Formula, Symmetry, System, Theory, Remark, ⁹¹Zr nuclear quadrupole coupling constant (NQCC) [MHz], Spin density integrated over the atom's Voronoi cell [electrons]
monoclinic ZrO2, #14, "Cd substituting for Zr (Cd_{Zr}), charge -1, spin 1/2, about C1 symmetry, nucleus: Zr with 7 O at 2.06 to 2.29 Å, 2.15 Å from the atom with the most spin", PBEsol on HSE06 geometries, this charge is never the stable one, 24.1, -0.007